First-principles data

Q: What does PBE+D3(BJ) give for a Mg substitutional on Ga in GaAl3As4 (gallium aluminum arsenide) (P1) (sublattice concentration 1/4) (remark: doubtful: it includes the strain energy of another functional's geometry)?
A: The ΔE_sub is 0.67 eV.

Q: What does DFT (PBEsol) give for the (110) surface of ZnTe (F-43m) (19.3 Å film)?
A: The surface energy is 0.34 J m⁻².
Experimentally, it has a surface energy of 0.56 J/m² ((110) face, fracture energy, fracture experiments).

Task: estimate the r2SCAN meta-GGA result for Se substituting for Sb in In2PSb (R3m) (1 in 7).
Answer: cell parameter a 4.406 Å, length of lattice vector c 21.58 Å, mean distance between the dopant and its 4 nearest neighbours 2.757 Å and relative variation of the volume per atom -0.308 %

Q: What does PBE+D4 give for the (110) surface of zinc-blende AlAs (F-43m) (16.2 Å film) (remark: doubtful: it includes the strain energy of another functional's geometry)?
A: The surface energy is 0.95 J m⁻².

Q: What does r2SCAN meta-GGA give for TiNi4SiO8 (F-43m)?
A: The maximum spin magnetic moment on a single atom is 1.625 μB.

Task: estimate the optB86b-vdW result for TaNbC2 (P4/mmm) (remark: doubtful: it includes the strain energy of another functional's geometry).
Answer: formation energy per atom -0.68 eV atom⁻¹

Task: estimate the DFT (PBEsol) result for a neutral vacant Sc site (site 1 of 3) in Sc3InAlN5 (scandium indium aluminum nitride) (Imm2) (30-atom cell, μ_i = μ_i(pure element)) (remark: doubtful: it includes the strain energy of another functional's geometry).
Answer: defect formation energy 9.02 eV

Q: What does PET-OMat-S (machine-learned potential) give for LuCuAuIn intermetallic (F-43m)?
A: The B_0 is 91 GPa.

Task: estimate the RPBE+D3 result for Si2SeS3 (Cm) (remark: doubtful: it includes the strain energy of another functional's geometry).
Answer: formation energy per atom -0.66 eV atom⁻¹

Task: estimate the r2SCAN meta-GGA result for the (110) surface of rock-salt SrS (Fm-3m) (16.9 Å film).
Answer: mean nearest-neighbor separation 2.956 Å, geometric slab thickness excluding atomic radii 14.88 Å and minimum atomic pair distance r_min 2.892 Å

Q: What does PBEsol+D3 give for CsRbS3 (cesium rubidium sulfide) (Cmc21)?
A: The direction-averaged hole mass m_h (harmonic mean) is 2.197 m0.

Q: What does PBEsol0 give for a 2D form of GeSSe (P3m1) (3 layers thick) (remark: doubtful: the step to a band edge, which was taken from another method's bands, may not hold here)?
A: The ionization potential (IP) is 6.85 eV.